PBEsol predicts that ordered Ta$_{0.5}$Nb$_{0.5}$N [P$\bar{3}$m1] has a unit cell dimension a of 2.950 Å, a lattice parameter c of 11.07 Å, a mass per unit volume of 12.02 g/cc, an average nearest-neighbor distance ⟨d$_{NN}$⟩ of 2.189 Å and a mean bond length at the N site for 6-fold coordination of 2.194 Å.